* Sr₂IrRhN₂ [No. 47]: HSE06 volume 18.5 Å³/atom
* MgSc₂GeO₆ [No. 164], -1.6% biaxial strain in the (0001) plane: r²SCAN volume 11.9 Å³/atom
* ordered Ir₃Si₀.₅Ge₀.₅ [No. 121], +1.5% uniaxial strain along [001]: PET-MAD-S 1.6 (machine-learned potential) volume 14.1 Å³/atom
* Cu₂GaBTe₂Se₂ [No. 5]: PET-MAD-S 1.6 (machine-learned potential) volume 21.9 Å³/atom